DFT results

UTi2O6 (space group C2/m), (110) surface, 6.8 Å film
functional: DFT-PBEsol
valence band maximum below the vacuum level: 3.99 eV